At the PBEsol+DMFT level, yttrium nickel silicide (YNi2Si2) in I4/mmm (-2% biaxial strain in the (110) plane) shows a largest paramagnetic-state d-shell local moment at long times of 0.075 μ_B, a max. d-shell μ_inst of 0.980 μ_B and a mass enhancement factor of 1.160.
At the PBEsol+DMFT level, Ti3C2Ge MAX phase shows a largest paramagnetic-state d-shell local moment at long times of 0.071 μ_B, a max. d-shell μ_inst of 1.544 μ_B and a mass enhancement factor of 1.093.
According to PBEsol+DMFT, the Nb-Pt compound NbPt3 in Pm-3m has a largest paramagnetic-state d-shell local moment at long times of 0.371 μ_B, a max. d-shell μ_inst of 1.744 μ_B and a mass enhancement factor of 1.170.
At the PBEsol+DMFT level, the La-Rh-Ga compound LaRh3Ga2 in P6/mmm shows a largest paramagnetic-state d-shell local moment at long times of 0.028 μ_B, a max. d-shell μ_inst of 1.190 μ_B and a mass enhancement factor of 1.082.
At the PBEsol+DMFT level, the Ru-Co compound RuCo5 in P-62m shows a largest paramagnetic-state d-shell local moment at long times of 0.526 μ_B, a max. d-shell μ_inst of 1.565 μ_B and a mass enhancement factor of 1.797.
At the PBEsol+DMFT level, titanium vanadium molybdenum nitride (Ti2VMoN2) in Imm2 (-3% uniaxial strain along [001]) shows a largest paramagnetic-state d-shell local moment at long times of 0.371 μ_B, a max. d-shell μ_inst of 1.876 μ_B and a mass enhancement factor of 1.277.
At the PBEsol+DMFT level, yttrium cobalt copper carbide (Y2CoCuC) in P4/mmm shows a largest paramagnetic-state d-shell local moment at long times of 0.125 μ_B, a max. d-shell μ_inst of 1.475 μ_B and a mass enhancement factor of 1.157.
According to PBEsol+DMFT, the Ti-In-Ga compound Ti2InGa in P4/mmm has a largest paramagnetic-state d-shell local moment at long times of 0.261 μ_B, a max. d-shell μ_inst of 1.652 μ_B and a mass enhancement factor of 1.303.